DFT results

Within r2SCAN with HSE06 band edges, Hf replacing Sc in Sc2(CN2)3 (R-3c) (remark: further charges may be stable) is found to have an E(+/-) - E_VBM of 3.83 eV and an E_CBM - E(+/-) of 0.83 eV. The H vacancy in C5H5AgClN3O3 (P21212) (on the 4c site with fractional coordinates (0.26, 0.53, 0.7)) was studied in hybrid DFT (HSE06), where its E(0/-) - E_VBM equals 1.78 eV and its E_CBM - E(0/-) equals 1.94 eV. Within r2SCAN+rVV10 with HSE06 band edges, In on Cd's site in HgCd7Te8 (F-43m) (site 24g at 0.0 0.25 0.25) is found to have an E(+/0) - E_VBM of 1.27 eV and an E_CBM - E(+/0) of 0.01 eV. Within r2SCAN+rVV10 with HSE06 band edges, P replacing S in BaTeS3 (Pnma) (8d: 0.12, 0.51, 0.84) is found to have an E(3+/2+) - E_VBM of 0.82 eV, an E_CBM - E(3+/2+) of 1.86 eV, an E(2+/+) - E_VBM of 1.01 eV, an E_CBM - E(2+/+) of 1.67 eV, an E(0/-) - E_VBM of 1.42 eV and an E_CBM - E(0/-) of 1.26 eV. Mg on Cu's site in stannite Cu2CdSnS4 (I-42m) was studied in r2SCAN with HSE06 band edges, where its E(+/0) - E_VBM equals 1.05 eV and its E_CBM - E(+/0) equals 0.01 eV. Interstitial O in Ca2Ta2O7 (C2/m) was studied in hybrid DFT (HSE06), where its E(2+/+) - E_VBM equals 0.32 eV, its E_CBM - E(2+/+) equals 5.93 eV, its E(+/0) - E_VBM equals 0.95 eV, its E_CBM - E(+/0) equals 5.30 eV, its E(0/-) - E_VBM equals 3.38 eV and its E_CBM - E(0/-) equals 2.87 eV. A Mg antisite on the Mo site in tetragonal Sr2MgMoO6 was studied in r2SCAN with HSE06 band edges (remark: further charges may be stable), where its E(-/2-) - E_VBM equals 1.60 eV, its E_CBM - E(-/2-) equals 1.94 eV, its E(2-/3-) - E_VBM equals 1.75 eV, its E_CBM - E(2-/3-) equals 1.80 eV, its E(3-/4-) - E_VBM equals 2.15 eV and its E_CBM - E(3-/4-) equals 1.40 eV. A Bi antisite on the Ga site in Bi25GaO39 (P1) was studied in DD-RSH-CAM (remark: further charges may be stable), where its E(2+/+) - E_VBM equals 1.75 eV, its E_CBM - E(2+/+) equals 2.29 eV, its E(+/0) - E_VBM equals 2.05 eV and its E_CBM - E(+/0) equals 2.00 eV.